We ran r2SCAN+rVV10 on an orthorhombic (Pca2_1) Hf$_{0.5}$Zr$_{0.5}$O$_{2}$(001) ferroelectric capacitor with W(110) electrodes at zero bias (8 cation planes thick, ordered alloy, bcc W strained to fit the film, abrupt single-domain model, polarization counted from cubic fluorite, with Sr in place of all the outermost cations and 1 O removed for each outermost cation at its top interface, polarized away from the top interface, at the interface that the polarization points toward) (remark: not checked against measurements) and found that its areal density of Hf(film)–W(electrode) contacts is 15.1 per nm², its shortest distance from a film hafnium atom to an electrode tungsten atom is 2.84 Å and its average Hf–W contact length (Hf in the film, W in the electrode) is 3.29 Å.
We ran PBEsol on r2SCAN geometries on Mg_Ti substitutional defect in amorphous TiB$_{2}$ (site-averaged) (remark: not checked against measurements; a learned potential made the glass; sites were chosen for an easy hop of the host's atom) and found that its dopant–vacancy pair binding energy, adjacent Ti vacancy, positive if attractive is 0.14 eV.